Calculations on monoclinic HgAg2GeSe3S in Cm, No. 8 with G0W0 from r²SCAN (with r²SCAN's spin-orbit coupling added) yield a calculated minimum direct band gap (G0W0+SOC) of 0.73 eV and a calculated direct QP gap minus fundamental QP gap (G_0W_0, SOC included) of 0.00 eV.
With G0W0 from r²SCAN (with r²SCAN's spin-orbit coupling added), we obtain for tetragonal SnBeAg2S4 in I-4, No. 82 a calculated minimum direct band gap (G0W0+SOC) of 2.16 eV and a calculated direct QP gap minus fundamental QP gap (G_0W_0, SOC included) of 0.00 eV.
With G0W0 from r²SCAN (with r²SCAN's spin-orbit coupling added), we obtain for Sr2CdTeO6 in C2/m a calculated minimum direct band gap (G0W0+SOC) of 4.08 eV and a calculated direct QP gap minus fundamental QP gap (G_0W_0, SOC included) of 0.02 eV.
With G0W0 from r²SCAN (with r²SCAN's spin-orbit coupling added), we obtain for zinc-blende GaP in F-43m, No. 216 a calculated minimum direct band gap (G0W0+SOC) of 2.86 eV and a calculated direct QP gap minus fundamental QP gap (G_0W_0, SOC included) of 0.47 eV.
With G0W0 from r²SCAN (with r²SCAN's spin-orbit coupling added), we obtain for Zn2Ge2As3P in C2 a calculated minimum direct band gap (G0W0+SOC) of 1.31 eV and a calculated direct QP gap minus fundamental QP gap (G_0W_0, SOC included) of 0.00 eV.
Calculations on tetragonal Ca2Ba2Sb2O in I4/mmm, No. 139 with G0W0 from r²SCAN (with r²SCAN's spin-orbit coupling added) yield a calculated minimum direct band gap (G0W0+SOC) of 1.16 eV and a calculated direct QP gap minus fundamental QP gap (G_0W_0, SOC included) of 0.00 eV.
Calculations on thortveitite-type Sc2Ge2O7 with G0W0 from r²SCAN (with r²SCAN's spin-orbit coupling added) yield a calculated minimum direct band gap (G0W0+SOC) of 7.11 eV and a calculated direct QP gap minus fundamental QP gap (G_0W_0, SOC included) of 0.00 eV.
Calculations on orthorhombic BiCaBaSbO6 in P222, No. 16 with G0W0 from r²SCAN (with r²SCAN's spin-orbit coupling added) yield a calculated minimum direct band gap (G0W0+SOC) of 3.86 eV and a calculated direct QP gap minus fundamental QP gap (G_0W_0, SOC included) of 0.56 eV.
With G0W0 from r²SCAN (with r²SCAN's spin-orbit coupling added), we obtain for CdZn3Se4 in P-43m a calculated minimum direct band gap (G0W0+SOC) of 2.30 eV and a calculated direct QP gap minus fundamental QP gap (G_0W_0, SOC included) of 0.00 eV.
Calculations on tetragonal AlInMgTe4 in I-4, No. 82 with G0W0 from r²SCAN (with r²SCAN's spin-orbit coupling added) yield a calculated minimum direct band gap (G0W0+SOC) of 2.51 eV and a calculated direct QP gap minus fundamental QP gap (G_0W_0, SOC included) of 0.15 eV.
Calculations on tetragonal InZn2AgTe4 in I-4, No. 82 with G0W0 from r²SCAN (with r²SCAN's spin-orbit coupling added) yield a calculated minimum direct band gap (G0W0+SOC) of 1.24 eV and a calculated direct QP gap minus fundamental QP gap (G_0W_0, SOC included) of 0.00 eV.
With G0W0 from r²SCAN (with r²SCAN's spin-orbit coupling added), we obtain for tetragonal Zn5TeSe4 in I-4m2, No. 119 a calculated minimum direct band gap (G0W0+SOC) of 2.22 eV and a calculated direct QP gap minus fundamental QP gap (G_0W_0, SOC included) of 0.00 eV.
With G0W0 from r²SCAN (with r²SCAN's spin-orbit coupling added), we obtain for monoclinic Nb2Ca2O7 in P21, No. 4 a calculated minimum direct band gap (G0W0+SOC) of 5.10 eV and a calculated direct QP gap minus fundamental QP gap (G_0W_0, SOC included) of 0.00 eV.
With G0W0 from r²SCAN (with r²SCAN's spin-orbit coupling added), we obtain for trigonal Ga4In2O9 in P-3c1, No. 165 a calculated minimum direct band gap (G0W0+SOC) of 4.24 eV and a calculated direct QP gap minus fundamental QP gap (G_0W_0, SOC included) of 0.09 eV.
Calculations on triclinic AuSeO3 in P-1, No. 2 with G0W0 from r²SCAN (with r²SCAN's spin-orbit coupling added) yield a calculated minimum direct band gap (G0W0+SOC) of 2.75 eV and a calculated direct QP gap minus fundamental QP gap (G_0W_0, SOC included) of 0.09 eV.
Calculations on monoclinic Sn2Zn2AsP3 in C2, No. 5 with G0W0 from r²SCAN (with r²SCAN's spin-orbit coupling added) yield a calculated minimum direct band gap (G0W0+SOC) of 1.36 eV and a calculated direct QP gap minus fundamental QP gap (G_0W_0, SOC included) of 0.00 eV.
With G0W0 from r²SCAN (with r²SCAN's spin-orbit coupling added), we obtain for orthorhombic SnAl2GeS6 in Fdd2, No. 43 a calculated minimum direct band gap (G0W0+SOC) of 2.74 eV and a calculated direct QP gap minus fundamental QP gap (G_0W_0, SOC included) of 0.00 eV.